Computed values

Calculations on the aqueous oxidation of the Si-H bond of SiH(SiH3)(OH)-H (a cluster model of silicon) by peracetic acid (3 further explicit waters, etchant at 1 mol/L, multistep oxidation) with PBE0-D3(BJ)/SMD//B3LYP-D4 (remark: this method missed its lab check; in ωB97M-V/SMD it lies below a neighboring minimum, so is no barrier from that side) yield a Gibbs activation energy ΔG‡ of TS1 measured from the separate reactants (2 H transfers with formation of the Si-O bond, 25 °C) of 61.8 kJ mol⁻¹.

Calculations on Si–O bond cleavage in Si(OSiH3)F2-OSiH3 (a cluster model of SiO2) by OH⁻ in aqueous solution (2 further explicit waters, etchant at 1 mol/L, associative path) with ωB97M-V/C-PCM//B3LYP-D4 (remark: this method missed its lab check) yield a G(TS1) − G(separated reactants) for Si–O bond formation with H transfer at 25 °C of 17.8 kJ mol⁻¹, a free energy ΔG of the reaction intermediate referenced to infinitely separated reactants (adduct, 25 °C) of -71.3 kJ mol⁻¹, a Gibbs energy at 25 °C of the second transition state, where the silicon–oxygen bond breaks, referenced to infinitely separated reactants of -11.0 kJ mol⁻¹ and a G(product complex) − G(separated reactants) at 25 °C of -63.4 kJ mol⁻¹.

With PBE0-D3(BJ)/SMD//B3LYP-D4, we obtain for H3O⁺-mediated Si–O bond hydrolysis in Si(OH)3–OSiH3 (SiO2 cluster model) in aqueous solution (4 further explicit waters, etchant at 1 mol/L, associative path) (remark: this method missed its lab check; in ωB97M-V/SMD it lies below a neighboring minimum, so is no barrier from that side; probably too high, as the hydronium must stay beside the bond) a free energy of the Si–O bond-forming transition state TS1 relative to the isolated reactants at 25 °C of 64.8 kJ mol⁻¹ and a Gibbs free energy of the second transition state (H transfer) relative to the separated reactants at 25 °C of 79.4 kJ mol⁻¹.

With ωB97M-V/C-PCM//B3LYP-D4, we obtain for B–O bond breaking by H2PO4⁻(aq) in the B(OH)F-OSi(OH)3 cluster model of borosilicate glass (3 further explicit waters, etchant at 1 mol/L, associative path) (remark: this method missed its lab check; no saddle was found, so a constrained structure stands in for it) a free energy of the B–O bond-forming transition state TS1 relative to the isolated reactants at 25 °C of 5.5 kJ mol⁻¹.